[HSE06 + SOC] junction between In0.375Ga0.625As0.4375Sb0.5625 and In0.1875Al0.8125As0.25Sb0.75, (001) orientation, at the in-plane lattice constant of InAs: Ec(In0.1875Al0.8125As0.25Sb0.75) - Ec(In0.375Ga0.625As0.4375Sb0.5625) = 0.882 eV, Ev(In0.375Ga0.625As0.4375Sb0.5625) - Ev(In0.1875Al0.8125As0.25Sb0.75) = 0.256 eV, calculated band gap Eg of In0.375Ga0.625As0.4375Sb0.5625 = 0.323 eV, calculated band gap Eg of In0.1875Al0.8125As0.25Sb0.75 = 1.46 eV
[HSE06 + SOC] In0.125Ga0.875As0.6875P0.3125/In0.5Al0.5P on GaAs(001): Ec(In0.5Al0.5P) - Ec(In0.125Ga0.875As0.6875P0.3125) = 0.111 eV, Ev(In0.125Ga0.875As0.6875P0.3125) - Ev(In0.5Al0.5P) = 0.649 eV, calculated band gap Eg of In0.125Ga0.875As0.6875P0.3125 = 1.44 eV, calculated band gap Eg of In0.5Al0.5P = 2.20 eV
[HSE06 + SOC] junction between Si0.25Ge0.6875Sn0.0625 and Ge0.1875Si0.8125, (001) orientation, at the in-plane lattice constant of Si0.75Ge0.25: Ec(Si0.8125Ge0.1875) - Ec(Si0.25Ge0.6875Sn0.0625) = -0.235 eV, Ev(Si0.25Ge0.6875Sn0.0625) - Ev(Si0.8125Ge0.1875) = 0.732 eV, calculated band gap Eg of Si0.25Ge0.6875Sn0.0625 = 0.510 eV, calculated band gap Eg of Ge0.1875Si0.8125 = 1.01 eV
[HSE06 + SOC] junction between In0.5625Al0.0625Ga0.375As and Al0.75In0.25As, (001) orientation, at the in-plane lattice constant of InP: Ec(In0.25Al0.75As) - Ec(In0.5625Al0.0625Ga0.375As) = 0.774 eV, Ev(In0.5625Al0.0625Ga0.375As) - Ev(In0.25Al0.75As) = 0.288 eV, calculated band gap Eg of In0.5625Al0.0625Ga0.375As = 0.691 eV, calculated band gap Eg of Al0.75In0.25As = 1.75 eV
[a dielectric-dependent hybrid + SOC] junction between BiSc0.25Al0.75O3 and LaAlO3, (001) orientation, at the in-plane lattice constant of LaAlO3 (remark: this method failed a lab check: barrier for electrons): Ec(LaAlO3) - Ec(BiAl0.75Sc0.25O3) = 1.35 eV
[HSE06 + SOC] junction between Ge and Ge0.875Si0.125, (001) orientation, at the in-plane lattice constant of Si0.5Ge0.5: Ec(Si0.125Ge0.875) - Ec(Ge) = -0.0340 eV, Ev(Ge) - Ev(Si0.125Ge0.875) = 0.130 eV, calculated band gap Eg of Ge = 0.681 eV, calculated band gap Eg of Ge0.875Si0.125 = 0.777 eV
[HSE06 + SOC] junction between MgTe and MgTe0.75Se0.25, (001) orientation, at the in-plane lattice constant of MgTe0.75Se0.25: Ec(MgSe0.25Te0.75) - Ec(MgTe) = -0.304 eV, Ev(MgTe) - Ev(MgSe0.25Te0.75) = 0.127 eV, calculated band gap Eg of MgTe = 3.02 eV, calculated band gap Eg of MgTe0.75Se0.25 = 2.84 eV
[HSE06 + SOC] Zn0.0625Cd0.9375Se/Cd0.375Mg0.625Se on Zn0.125Cd0.875Se(001): Ec(Cd0.375Mg0.625Se) - Ec(Zn0.0625Cd0.9375Se) = 0.678 eV, Ev(Zn0.0625Cd0.9375Se) - Ev(Cd0.375Mg0.625Se) = 0.451 eV, calculated band gap Eg of Zn0.0625Cd0.9375Se = 1.41 eV, calculated band gap Eg of Cd0.375Mg0.625Se = 2.54 eV
[HSE06 + SOC] Zn0.5625Cd0.4375Se/MgSe on InP(001): Ec(MgSe) - Ec(Zn0.5625Cd0.4375Se) = 0.884 eV, Ev(Zn0.5625Cd0.4375Se) - Ev(MgSe) = 0.864 eV, calculated band gap Eg of Zn0.5625Cd0.4375Se = 1.78 eV, calculated band gap Eg of MgSe = 3.52 eV
[HSE06 + SOC] junction between In0.1875Ga0.8125As0.5625P0.4375 and In0.125Al0.1875Ga0.6875As0.4375P0.5625, (001) orientation, at the in-plane lattice constant of GaAs: Ec(In0.125Al0.1875Ga0.6875As0.4375P0.5625) - Ec(In0.1875Ga0.8125As0.5625P0.4375) = 0.240 eV, Ev(In0.1875Ga0.8125As0.5625P0.4375) - Ev(In0.125Al0.1875Ga0.6875As0.4375P0.5625) = 0.144 eV, calculated band gap Eg of In0.1875Ga0.8125As0.5625P0.4375 = 1.52 eV, calculated band gap Eg of In0.125Al0.1875Ga0.6875As0.4375P0.5625 = 1.91 eV
[HSE06 + SOC] junction between Ge and Ge0.28125Si0.71875, (001) orientation, at the in-plane lattice constant of Si: Ec(Si0.71875Ge0.28125) - Ec(Ge) = -0.306 eV, Ev(Ge) - Ev(Si0.71875Ge0.28125) = 0.766 eV, calculated band gap Eg of Ge = 0.455 eV, calculated band gap Eg of Ge0.28125Si0.71875 = 0.915 eV
[HSE06 + SOC] junction between GaSb and Ga0.375Al0.625Sb, (001) orientation, at the in-plane lattice constant of GaSb: Ec(Al0.625Ga0.375Sb) - Ec(GaSb) = 0.436 eV, Ev(GaSb) - Ev(Al0.625Ga0.375Sb) = 0.277 eV, calculated band gap Eg of GaSb = 0.589 eV, calculated band gap Eg of Ga0.375Al0.625Sb = 1.30 eV
[HSE06 + SOC] junction between Ga0.1875In0.8125As and Al0.25In0.75As, (001) orientation, at the in-plane lattice constant of Al0.25In0.75As: Ec(In0.75Al0.25As) - Ec(In0.8125Ga0.1875As) = 0.296 eV, Ev(In0.8125Ga0.1875As) - Ev(In0.75Al0.25As) = 0.149 eV, calculated band gap Eg of Ga0.1875In0.8125As = 0.406 eV, calculated band gap Eg of Al0.25In0.75As = 0.851 eV
[HSE06 + SOC] GaN/In0.1875Al0.8125N on GaN(0001): Ec(In0.1875Al0.8125N) - Ec(GaN) = 0.309 eV, calculated band gap Eg of GaN = 3.22 eV
[a dielectric-dependent hybrid + SOC] junction between AgNbO3 and NaSbO3, (001) orientation, at the in-plane lattice constant of La0.5Y0.5GaO3 (remark: this method failed a lab check: barrier for electrons): Ec(NaSbO3) - Ec(AgNbO3) = -0.178 eV
[HSE06 + SOC] junction between InAs and AlSb0.625As0.375, (001) orientation, at the in-plane lattice constant of In0.75Al0.25As: Ec(AlAs0.375Sb0.625) - Ec(InAs) = 1.14 eV, Ev(InAs) - Ev(AlAs0.375Sb0.625) = 0.0273 eV, calculated band gap Eg of InAs = 0.316 eV, calculated band gap Eg of AlSb0.625As0.375 = 1.48 eV
[HSE06 + SOC] junction between Ga0.375In0.625As and InP, (001) orientation, at the in-plane lattice constant of In0.5Ga0.5As: Ec(InP) - Ec(In0.625Ga0.375As) = 0.375 eV, Ev(In0.625Ga0.375As) - Ev(InP) = 0.476 eV, calculated band gap Eg of Ga0.375In0.625As = 0.542 eV, calculated band gap Eg of InP = 1.39 eV
[HSE06 + SOC] junction between In0.25Ga0.75As0.75Sb0.25 and Al0.625Ga0.375As0.375Sb0.625, (001) orientation, at the in-plane lattice constant of InP: Ec(Al0.625Ga0.375As0.375Sb0.625) - Ec(In0.25Ga0.75As0.75Sb0.25) = 0.801 eV, Ev(In0.25Ga0.75As0.75Sb0.25) - Ev(Al0.625Ga0.375As0.375Sb0.625) = 0.0490 eV, calculated band gap Eg of In0.25Ga0.75As0.75Sb0.25 = 0.534 eV, calculated band gap Eg of Al0.625Ga0.375As0.375Sb0.625 = 1.38 eV
[HSE06 + SOC] junction between In0.375Ga0.625As0.625P0.375 and Ga0.5625Al0.4375As, (001) orientation, at the in-plane lattice constant of GaAs: Ec(Al0.4375Ga0.5625As) - Ec(In0.375Ga0.625As0.625P0.375) = 0.477 eV, Ev(In0.375Ga0.625As0.625P0.375) - Ev(Al0.4375Ga0.5625As) = 0.186 eV, calculated band gap Eg of In0.375Ga0.625As0.625P0.375 = 1.25 eV, calculated band gap Eg of Ga0.5625Al0.4375As = 1.92 eV
[HSE06 + SOC] junction between Sn0.125Ge0.875 and Ge0.25Si0.75, (110) orientation, at the in-plane lattice constant of Ge: Ec(Si0.75Ge0.25) - Ec(Ge0.875Sn0.125) = -0.117 eV, Ev(Ge0.875Sn0.125) - Ev(Si0.75Ge0.25) = 0.694 eV, calculated band gap Eg of Sn0.125Ge0.875 = 0.266 eV, calculated band gap Eg of Ge0.25Si0.75 = 0.843 eV
[HSE06 + SOC] junction between Ga0.125In0.875As and Al0.5Ga0.5As0.25Sb0.75, (001) orientation, at the in-plane lattice constant of In0.375Al0.625As: Ec(Al0.5Ga0.5As0.25Sb0.75) - Ec(In0.875Ga0.125As) = 1.04 eV, Ev(In0.875Ga0.125As) - Ev(Al0.5Ga0.5As0.25Sb0.75) = -0.338 eV, calculated band gap Eg of Ga0.125In0.875As = 0.376 eV, calculated band gap Eg of Al0.5Ga0.5As0.25Sb0.75 = 1.08 eV
[HSE06 + SOC] junction between In0.5Al0.125Ga0.375As and Al0.5In0.5As, (001) orientation, at the in-plane lattice constant of InP: Ec(In0.5Al0.5As) - Ec(In0.5Al0.125Ga0.375As) = 0.402 eV, Ev(In0.5Al0.125Ga0.375As) - Ev(In0.5Al0.5As) = 0.203 eV, calculated band gap Eg of In0.5Al0.125Ga0.375As = 0.825 eV, calculated band gap Eg of Al0.5In0.5As = 1.43 eV